First-principles data

clean monoclinic HfO2(001) slab, surface Hf atom (bonded to 4 O, and to 2 F of the adsorbate; 0.8 Å below the adsorbate-free surface's top heavy atom) beside reacted SiF4 (split into F3Si (on Hf and O) and F (on Hf)), at a coverage of 0.95/nm² | r2SCAN+rVV10 (remark: the surface is metastable, as it has a lower form; other products may be lower) | min. Hf-O bond distance: 1.91 Å | longest Hf–O bond length: 2.13 Å | minimum substrate–adsorbate bond length d(Hf–F): 2.05 Å | maximum Hf–F bond distance to the adsorbate: 2.32 Å